SrCa2Ga6 in P6/mmm
functional: r2SCAN
interband imaginary permittivity ε″ at 3 eV: 14
interband imaginary permittivity ε″ at 5 eV: 6.6